Calculated properties

single Co adatom on chlorinated monoclinic HfO2(-111), with 2.3 terminal Cl and 6.9 bridging Cl per nm², allowing chemical reaction with the surface by GGA-PBEsol (remark: the same calculation in r2SCAN+rVV10 missed its lab check; it reacts with the surface, and a lower structure may well be missing) => binding energy against the free atom (positive if bound) 2.93 eV
individual Ir atom on an uncovered RuO2(110) substrate, before reaction with the surface by RPBE (remark: the same calculation in r2SCAN+rVV10 missed its lab check; rests on an intact structure that is metastable against reacting with the surface; the slab's magnetism may be an artefact) => binding energy against the free atom (positive if bound) 3.62 eV
single Mn atom adsorbed on graphene, before reaction with the surface by GGA-PBEsol (remark: the same calculation in r2SCAN+rVV10 missed its lab check) => binding energy against the free atom (positive if bound) 0.48 eV
a single Ru adatom on Si0.5Ge0.5(100)-(2×1), with one H on each dimer atom, including any reaction with the surface by r2SCAN+rVV10 (remark: this method missed its lab check; an atom lies within the surface; it reacts with the surface, and a lower structure may well be missing) => binding energy against the free atom (positive if bound) 4.12 eV